- rhombohedral ZnTlAlO4 in R3m, rhombohedral: r²SCAN heat of formation -1.87 eV/atom